Simulation summary

Compound	Symmetry	Theory	Result
NpBiTl2O6	Fm-3m	DFT (r2SCAN)	electron effective mass mn* (density of states) 28 m_e; conduction band effective density of states Nc at 300 K 3.8e+21 cm⁻³; CB1–CB2 separation 0.75 eV; effective mass of a hole (m*h) 1.9 m_e; DOS effective mass m*_DOS (holes) 5.2 m_e; valence-band effective DOS at 300 K 3e+20 cm⁻³
Zn2CdNaF7	Imma	DFT (r2SCAN)	electron effective mass mn* (density of states) 0.51 m_e; conduction band effective density of states Nc at 300 K 9e+18 cm⁻³; CB1–CB2 separation 3.03 eV; effective mass of a hole (m*h) 2.3 m_e; DOS effective mass m*_DOS (holes) 3.1 m_e; valence-band effective DOS at 300 K 1.4e+20 cm⁻³
PdNaCsAs2	Cmcm	r2SCAN+rVV10	electron effective mass mn* (density of states) 2.6 m_e; conduction band effective density of states Nc at 300 K 1.1e+20 cm⁻³; CB1–CB2 separation 0.00 eV; effective mass of a hole (m*h) 0.61 m_e; DOS effective mass m*_DOS (holes) 1.4 m_e; valence-band effective DOS at 300 K 4.3e+19 cm⁻³
GaGeBr5	Cc	r2SCAN+rVV10	electron effective mass mn* (density of states) 2.1 m_e; conduction band effective density of states Nc at 300 K 7.6e+19 cm⁻³; CB1–CB2 separation 0.31 eV; effective mass of a hole (m*h) 1.0 m_e; DOS effective mass m*_DOS (holes) 1.5 m_e; valence-band effective DOS at 300 K 4.5e+19 cm⁻³
RbSeO3F	Pnma	DFT (r2SCAN)	electron effective mass mn* (density of states) 0.72 m_e; conduction band effective density of states Nc at 300 K 1.5e+19 cm⁻³; CB1–CB2 separation 0.86 eV; effective mass of a hole (m*h) 18 m_e; DOS effective mass m*_DOS (holes) 17 m_e; valence-band effective DOS at 300 K 1.8e+21 cm⁻³
ordered RaSe0.5S0.5	R-3m	r2SCAN+rVV10	electron effective mass mn* (density of states) 1.1 m_e; conduction band effective density of states Nc at 300 K 2.8e+19 cm⁻³; CB1–CB2 separation 2.63 eV; effective mass of a hole (m*h) 1.1 m_e; DOS effective mass m*_DOS (holes) 3.6 m_e; valence-band effective DOS at 300 K 1.7e+20 cm⁻³
O2BiF6	P-1	r2SCAN+rVV10	electron effective mass mn* (density of states) 21 m_e; conduction band effective density of states Nc at 300 K 2.4e+21 cm⁻³; ΔE to next CB (same spin) 0.62 eV; DOS effective mass m*_DOS (holes) 23 m_e; valence-band effective DOS at 300 K 2.7e+21 cm⁻³; E(VB) − E(VB−1) in the spin channel of the valence-band maximum 0.38 eV
YbAgK2Cl6	R-3m	r2SCAN+rVV10	electron effective mass mn* (density of states) 5.2 m_e; conduction band effective density of states Nc at 300 K 3e+20 cm⁻³; ΔE to next CB (same spin) 3.98 eV; effective mass of a hole (m*h) 1.1 m_e; DOS effective mass m*_DOS (holes) 5.7 m_e; valence-band effective DOS at 300 K 3.4e+20 cm⁻³
C32H18F4	P-1	r2SCAN+rVV10	electron effective mass mn* (density of states) 6.0 m_e; conduction band effective density of states Nc at 300 K 3.7e+20 cm⁻³; CB1–CB2 separation 0.46 eV; effective mass of a hole (m*h) 1.9 m_e; DOS effective mass m*_DOS (holes) 3.2 m_e; valence-band effective DOS at 300 K 1.4e+20 cm⁻³
NpBe2CsCl8	R-3	r2SCAN+rVV10	electron effective mass mn* (density of states) 22 m_e; conduction band effective density of states Nc at 300 K 2.6e+21 cm⁻³; ΔE to next CB (same spin) 0.12 eV; E_CBM(opposite spin) − E_CBM 0.80 eV; DOS effective mass m*_DOS (holes) 19 m_e; valence-band effective DOS at 300 K 2.1e+21 cm⁻³
(CH3NH3)2NaRuBr6	C2/m	r2SCAN+rVV10	electron effective mass mn* (density of states) 3.2 m_e; conduction band effective density of states Nc at 300 K 1.5e+20 cm⁻³; ΔE to next CB (same spin) 1.31 eV; E_CBM(opposite spin) − E_CBM 1.02 eV; effective mass of a hole (m*h) 3.8 m_e; DOS effective mass m*_DOS (holes) 3.0 m_e
Sn2ScNaF8	P-1	r2SCAN+rVV10	electron effective mass mn* (density of states) 0.90 m_e; conduction band effective density of states Nc at 300 K 2.1e+19 cm⁻³; CB1–CB2 separation 0.60 eV; effective mass of a hole (m*h) 3.1 m_e; DOS effective mass m*_DOS (holes) 4.6 m_e; valence-band effective DOS at 300 K 2.5e+20 cm⁻³
C14H16CuF6N8O6S2	P-1	r2SCAN+rVV10	electron effective mass mn* (density of states) 15 m_e; conduction band effective density of states Nc at 300 K 1.5e+21 cm⁻³; ΔE to next CB (same spin) 2.55 eV; E_CBM(opposite spin) − E_CBM 2.51 eV; DOS effective mass m*_DOS (holes) 9.6 m_e; valence-band effective DOS at 300 K 7.5e+20 cm⁻³
ZrCu3LiSe4	P-43m	DFT (r2SCAN)	electron effective mass mn* (density of states) 2.0 m_e; conduction band effective density of states Nc at 300 K 7.3e+19 cm⁻³; CB1–CB2 separation 0.27 eV; effective mass of a hole (m*h) 1.1 m_e; DOS effective mass m*_DOS (holes) 2.7 m_e; valence-band effective DOS at 300 K 1.1e+20 cm⁻³
PdTlF4	C2/c	DFT (r2SCAN)	electron effective mass mn* (density of states) 3.5 m_e; conduction band effective density of states Nc at 300 K 1.6e+20 cm⁻³; ΔE to next CB (same spin) 0.00 eV; effective mass of a hole (m*h) 4.2 m_e; DOS effective mass m*_DOS (holes) 5.1 m_e; valence-band effective DOS at 300 K 2.9e+20 cm⁻³
half-Heusler hafnium nickel tin	F-43m	DFT (r2SCAN)	electron effective mass mn* (density of states) 1.6 m_e; conduction band effective density of states Nc at 300 K 5.2e+19 cm⁻³; CB1–CB2 separation 1.76 eV; effective mass of a hole (m*h) 0.73 m_e; DOS effective mass m*_DOS (holes) 2.9 m_e; valence-band effective DOS at 300 K 1.2e+20 cm⁻³
MgLaCsBr6	P-31c	r2SCAN+rVV10	electron effective mass mn* (density of states) 45 m_e; conduction band effective density of states Nc at 300 K 7.6e+21 cm⁻³; CB1–CB2 separation 0.00 eV; effective mass of a hole (m*h) 6.9 m_e; DOS effective mass m*_DOS (holes) 14 m_e; valence-band effective DOS at 300 K 1.3e+21 cm⁻³
Ba2CrO4	P21/m	r2SCAN+U	electron effective mass mn* (density of states) 4.9 m_e; conduction band effective density of states Nc at 300 K 2.7e+20 cm⁻³; ΔE to next CB (same spin) 0.16 eV; effective mass of a hole (m*h) 10 m_e; DOS effective mass m*_DOS (holes) 9.6 m_e; valence-band effective DOS at 300 K 7.5e+20 cm⁻³
hafnium pyrophosphate	P2_1/c	DFT (r2SCAN)	electron effective mass mn* (density of states) 1.6 m_e; conduction band effective density of states Nc at 300 K 5.3e+19 cm⁻³; CB1–CB2 separation 0.01 eV; effective mass of a hole (m*h) 4.3 m_e; DOS effective mass m*_DOS (holes) 6.1 m_e; valence-band effective DOS at 300 K 3.8e+20 cm⁻³
Y2O3	Pbca	DFT (r2SCAN)	electron effective mass mn* (density of states) 2.9 m_e; conduction band effective density of states Nc at 300 K 1.2e+20 cm⁻³; CB1–CB2 separation 0.00 eV; effective mass of a hole (m*h) 4.0 m_e; DOS effective mass m*_DOS (holes) 8.0 m_e; valence-band effective DOS at 300 K 5.7e+20 cm⁻³
FeSrO2Cl	C2/m	r2SCAN+U	electron effective mass mn* (density of states) 14 m_e; conduction band effective density of states Nc at 300 K 1.4e+21 cm⁻³; ΔE to next CB (same spin) 0.01 eV; effective mass of a hole (m*h) 27 m_e; DOS effective mass m*_DOS (holes) 13 m_e; valence-band effective DOS at 300 K 1.2e+21 cm⁻³
K2PmPuTe4	P2/m	r2SCAN+rVV10	electron effective mass mn* (density of states) 10 m_e; conduction band effective density of states Nc at 300 K 8.3e+20 cm⁻³; ΔE to next CB (same spin) 0.02 eV; effective mass of a hole (m*h) 0.61 m_e; DOS effective mass m*_DOS (holes) 0.76 m_e; valence-band effective DOS at 300 K 1.7e+19 cm⁻³
C11H10Br2N4	C2/c	r2SCAN+rVV10	electron effective mass mn* (density of states) 6.7 m_e; conduction band effective density of states Nc at 300 K 4.3e+20 cm⁻³; CB1–CB2 separation 0.00 eV; effective mass of a hole (m*h) 12 m_e; DOS effective mass m*_DOS (holes) 8.7 m_e; valence-band effective DOS at 300 K 6.4e+20 cm⁻³
SmSeO3Cl	Pnma	DFT (r2SCAN)	electron effective mass mn* (density of states) 15 m_e; conduction band effective density of states Nc at 300 K 1.4e+21 cm⁻³; CB1–CB2 separation 0.00 eV; effective mass of a hole (m*h) 5.7 m_e; DOS effective mass m*_DOS (holes) 8.7 m_e; valence-band effective DOS at 300 K 6.4e+20 cm⁻³
RhFe2Ba3O9	P-3m1	r2SCAN+U	electron effective mass mn* (density of states) 4.6 m_e; conduction band effective density of states Nc at 300 K 2.4e+20 cm⁻³; ΔE to next CB (same spin) 0.29 eV; effective mass of a hole (m*h) 4.1 m_e; DOS effective mass m*_DOS (holes) 6.9 m_e; valence-band effective DOS at 300 K 4.6e+20 cm⁻³
PaNpO6	I4/mmm	DFT (r2SCAN)	electron effective mass mn* (density of states) 47 m_e; conduction band effective density of states Nc at 300 K 8.2e+21 cm⁻³; CB1–CB2 separation 0.58 eV; effective mass of a hole (m*h) 0.86 m_e; DOS effective mass m*_DOS (holes) 1.1 m_e; valence-band effective DOS at 300 K 2.8e+19 cm⁻³
Al2SiTe	I-42d	r2SCAN+rVV10	electron effective mass mn* (density of states) 0.90 m_e; conduction band effective density of states Nc at 300 K 2.1e+19 cm⁻³; CB1–CB2 separation 0.00 eV; effective mass of a hole (m*h) 0.42 m_e; DOS effective mass m*_DOS (holes) 1.4 m_e; valence-band effective DOS at 300 K 4.1e+19 cm⁻³
SrNa2I2Br2	C2/m	r2SCAN+rVV10	electron effective mass mn* (density of states) 0.33 m_e; conduction band effective density of states Nc at 300 K 4.7e+18 cm⁻³; CB1–CB2 separation 0.40 eV; effective mass of a hole (m*h) 1.4 m_e; DOS effective mass m*_DOS (holes) 4.0 m_e; valence-band effective DOS at 300 K 2e+20 cm⁻³
HgK2F6	P-3m1	DFT (r2SCAN)	electron effective mass mn* (density of states) 9.7 m_e; conduction band effective density of states Nc at 300 K 7.6e+20 cm⁻³; ΔE to next CB (same spin) 0.09 eV; effective mass of a hole (m*h) 5.0 m_e; DOS effective mass m*_DOS (holes) 10 m_e; valence-band effective DOS at 300 K 8.1e+20 cm⁻³
InCs4Cl5	I4	r2SCAN+rVV10	electron effective mass mn* (density of states) 3.8 m_e; conduction band effective density of states Nc at 300 K 1.9e+20 cm⁻³; CB1–CB2 separation 0.28 eV; effective mass of a hole (m*h) 2.0 m_e; DOS effective mass m*_DOS (holes) 5.6 m_e; valence-band effective DOS at 300 K 3.3e+20 cm⁻³
VCo4NiS8	R3m	DFT (r2SCAN)	electron effective mass mn* (density of states) 1.2 m_e; conduction band effective density of states Nc at 300 K 3.2e+19 cm⁻³; ΔE to next CB (same spin) 0.01 eV; effective mass of a hole (m*h) 1.6 m_e; DOS effective mass m*_DOS (holes) 1.7 m_e; valence-band effective DOS at 300 K 5.7e+19 cm⁻³
C6H7BrO3	P2_12_12_1	r2SCAN+rVV10	electron effective mass mn* (density of states) 2.9 m_e; conduction band effective density of states Nc at 300 K 1.2e+20 cm⁻³; CB1–CB2 separation 0.00 eV; effective mass of a hole (m*h) 7.3 m_e; DOS effective mass m*_DOS (holes) 5.6 m_e; valence-band effective DOS at 300 K 3.3e+20 cm⁻³